Computed values

polar orthorhombic (Pca21) Hf₀.₅Zr₀.₅O₂ with La on 3.12% of the cation sites and H on 1.56% of the anion sites, zero stress, one Zr₁₆Hf₁₅LaO₆₃H SQS supercell, coherent switching, oxygen moving across the cation planes, Pbcm pathway
functional: LDA
remark: not checked against measurements
switching barrier Eb: 144.5 meV per formula unit
energy of the switched state relative to the initial state, with the dopant sites unchanged: 0.7 meV per formula unit
c-axis spontaneous polarization, half the polarization change on switching: 66.3 μC cm⁻²

HfO₂(1̄11) (monoclinic, clean surface), surface Hf atom (bonded to 6 O, and to F of the adsorbate; 1.3 Å below the adsorbate-free surface's top heavy atom) beside reacted SiMe3F (split into C3H9Si (on O) and F (on Hf)), coverage 0.76 × 10¹⁴ cm⁻²
functional: HSE06 ΔSCF on r²SCAN+rVV10 geometries
remark: its lab check passed, but had no case like this; other products may be lower; less sure for a transition metal in a compound
Hf 4f7/2 binding energy shift relative to the substrate peak: 0.10 eV

Si(100)-(2×1):H with H–Si–Si–H dimers, surface Si atom (bonded to H and 2 Si, and to Cl of the adsorbate; 0.1 Å above the adsorbate-free surface's top heavy atom) beside adsorbed atomic Cl, coverage 0.85 × 10¹⁴ cm⁻²
functional: HSE06 ΔSCF on r²SCAN+rVV10 geometries
remark: its lab check passed, but had no case like this; a bond of the surface opens
Si 2p3/2 BE (vs. E_vac of the adsorbate-free surface, one-point calibration to experiment): 105.13 eV
Si 2p3/2 binding energy shift relative to the substrate peak: 1.22 eV

wurtzite GaN, zinc-aluminum pair (Zn_Ga–Al_Ga), charge 0, spin 1/2, about C1 symmetry, nucleus: N with 3 Ga at 1.91 to 1.95 Å and 1 Zn at 1.98 Å, 3.34 Å from the atom with the most spin
functional: DD-PBE0 on HSE06 geometries
remark: the sign means little, as η is near 1
¹⁴N quadrupole coupling constant e²qQ/h: -0.66 MHz